Simulation summary

CrTaF6 (chromium tantalum fluoride) (#225)
functional: r²SCAN+U shifted to the HSE06 gap
refractive index at long wavelengths: 2.09
electronic permittivity: 4.35
refractive index at 589 nm: 0.02
onset of direct absorption at 1 per μm: 1.48 eV
calculated onset above band gap: 0.57 eV
onset of direct absorption at 10 per μm: 1.51 eV

Eu(OH)3 (#176)
functional: r²SCAN shifted to the HSE06 gap
refractive index at long wavelengths: 1.77
electronic permittivity: 3.15
refractive index at 589 nm: 1.82
birefringence at long wavelengths: 0.087
birefringence at 589 nm: 0.122
Abbe number: 19
experiment: refractive index = 1.735 (at 589 nm, only one index listed)

C20H22N2O10 (#2)
functional: r²SCAN+rVV10 shifted to the HSE06 gap
refractive index at long wavelengths: 1.78
electronic permittivity: 3.15
refractive index at 589 nm: 1.84
birefringence at long wavelengths: 0.373
birefringence at 589 nm: 0.479
Abbe number: 13

NiPd2F8 (nickel palladium fluoride) (#12)
functional: r²SCAN+U shifted to the HSE06 gap
refractive index at long wavelengths: 2.11
electronic permittivity: 4.43
refractive index at 589 nm: 2.40
birefringence at long wavelengths: 0.427
birefringence at 589 nm: 0.900
onset of direct absorption at 1 per μm: 2.64 eV

LiTl4I5 (lithium thallium iodide) (#166)
functional: r²SCAN shifted to the HSE06 gap + spin-orbit coupling
refractive index at long wavelengths: 2.43
electronic permittivity: 5.91
refractive index at 589 nm: 2.70
birefringence at long wavelengths: 0.128
birefringence at 589 nm: 0.182
onset of direct absorption at 1 per μm: 2.43 eV

C3H6N10O (#14)
functional: r²SCAN+rVV10 shifted to the HSE06 gap
refractive index at long wavelengths: 1.93
electronic permittivity: 3.71
refractive index at 589 nm: 2.12
birefringence at long wavelengths: 0.713
birefringence at 589 nm: 0.991
onset of direct absorption at 1 per μm: 2.22 eV

C36H30I2P2Pd (#2)
functional: r²SCAN+rVV10 shifted to the HSE06 gap
refractive index at long wavelengths: 1.89
electronic permittivity: 3.57
refractive index at 589 nm: 1.96
birefringence at long wavelengths: 0.052
birefringence at 589 nm: 0.039
Abbe number: 15

MgMoPoO6 (#18)
functional: r²SCAN+rVV10 shifted to the HSE06 gap
refractive index at long wavelengths: 2.15
electronic permittivity: 4.64
refractive index at 589 nm: 2.22
birefringence at long wavelengths: 0.148
birefringence at 589 nm: 0.172
Abbe number: 23

SrAgSb (strontium silver antimonide) (#194)
functional: r²SCAN+rVV10 shifted to the HSE06 gap
refractive index at long wavelengths: 3.49
electronic permittivity: 12.2
refractive index at 589 nm: 4.45
birefringence at long wavelengths: 0.534
birefringence at 589 nm: 0.231
onset of direct absorption at 1 per μm: 1.02 eV

ThI3Cl (#12)
functional: r²SCAN+rVV10 shifted to the HSE06 gap
refractive index at long wavelengths: 2.07
electronic permittivity: 4.30
refractive index at 589 nm: 2.17
birefringence at long wavelengths: 0.130
birefringence at 589 nm: 0.161
Abbe number: 15

Ba5SeS4 (Immm)
functional: r²SCAN+rVV10 shifted to the HSE06 gap
refractive index at long wavelengths: 2.12
electronic permittivity: 4.50
refractive index at 589 nm: 2.23
birefringence at long wavelengths: 0.001
birefringence at 589 nm: 0.001
Abbe number: 13

NdTbCl3 (neodymium terbium chloride) (#12)
functional: r²SCAN+rVV10 shifted to the HSE06 gap
refractive index at long wavelengths: 2.77
electronic permittivity: 7.68
refractive index at 589 nm: 2.26
birefringence at long wavelengths: 0.317
birefringence at 589 nm: 1.036
onset of direct absorption at 1 per μm: 1.22 eV

AlBr3 (aluminum bromide) (#12)
functional: r²SCAN+rVV10 shifted to the HSE06 gap
refractive index at long wavelengths: 1.94
electronic permittivity: 3.76
refractive index at 589 nm: 1.98
birefringence at long wavelengths: 0.046
birefringence at 589 nm: 0.052
Abbe number: 34

RbCeMgCl6 (P-31c)
functional: r²SCAN+U shifted to the HSE06 gap
refractive index at long wavelengths: 1.55
electronic permittivity: 2.39
refractive index at 589 nm: 1.56
birefringence at long wavelengths: 0.022
birefringence at 589 nm: 0.023
Abbe number: 62

K14Ba2O9 (potassium barium oxide) (#147)
functional: r²SCAN shifted to the HSE06 gap
refractive index at long wavelengths: 1.71
electronic permittivity: 2.93
refractive index at 589 nm: 1.77
birefringence at long wavelengths: 0.000
birefringence at 589 nm: 0.001
Abbe number: 16

K2ReN3 (Cmcm)
functional: r²SCAN shifted to the HSE06 gap
refractive index at long wavelengths: 2.26
electronic permittivity: 5.11
refractive index at 589 nm: 2.48
birefringence at long wavelengths: 0.176
birefringence at 589 nm: 0.637
onset of direct absorption at 1 per μm: 1.67 eV

AgPaCl6 (silver protactinium chloride) (#12)
functional: r²SCAN+rVV10 shifted to the HSE06 gap
refractive index at long wavelengths: 1.93
electronic permittivity: 3.74
refractive index at 589 nm: 2.01
birefringence at long wavelengths: 0.090
birefringence at 589 nm: 0.134
Abbe number: 15

BaZnSi3O8 (#2)
functional: r²SCAN shifted to the HSE06 gap
refractive index at long wavelengths: 1.59
electronic permittivity: 2.53
refractive index at 589 nm: 1.60
birefringence at long wavelengths: 0.018
birefringence at 589 nm: 0.019
Abbe number: 70

LiBa2TcH6 (lithium barium technetium hydride) (#164)
functional: r²SCAN shifted to the HSE06 gap
refractive index at long wavelengths: 2.30
electronic permittivity: 5.31
refractive index at 589 nm: 2.49
birefringence at long wavelengths: 0.176
birefringence at 589 nm: 0.259
onset of direct absorption at 1 per μm: 2.78 eV

CsPuSnI6 (P312)
functional: r²SCAN+rVV10 shifted to the HSE06 gap
refractive index at long wavelengths: 1.98
electronic permittivity: 3.91
refractive index at 589 nm: 2.07
birefringence at long wavelengths: 0.041
birefringence at 589 nm: 0.072
onset of direct absorption at 1 per μm: 2.51 eV

K3NdP2S8 (P21/c)
functional: r²SCAN+rVV10 shifted to the HSE06 gap
refractive index at long wavelengths: 2.09
electronic permittivity: 4.37
refractive index at 589 nm: 2.17
birefringence at long wavelengths: 0.021
birefringence at 589 nm: 0.031
Abbe number: 20

Ba2AmWO6 (barium americium tungsten oxide) (#12)
functional: r²SCAN+U shifted to the HSE06 gap
refractive index at long wavelengths: 2.53
electronic permittivity: 6.42
refractive index at 589 nm: 2.13
birefringence at long wavelengths: 0.576
birefringence at 589 nm: 0.649
onset of direct absorption at 1 per μm: 1.11 eV

Ag2OsCl6 (silver osmium chloride) (#148)
functional: r²SCAN+rVV10 shifted to the HSE06 gap
refractive index at long wavelengths: 2.44
electronic permittivity: 5.97
refractive index at 589 nm: 2.17
birefringence at long wavelengths: 0.310
birefringence at 589 nm: 0.723
onset of direct absorption at 1 per μm: 1.48 eV

K2TlPaSe4 (potassium thallium protactinium selenide) (#10)
functional: r²SCAN+rVV10 shifted to the HSE06 gap
refractive index at long wavelengths: 2.42
electronic permittivity: 5.83
refractive index at 589 nm: 2.69
birefringence at long wavelengths: 0.357
birefringence at 589 nm: 0.570
onset of direct absorption at 1 per μm: 2.30 eV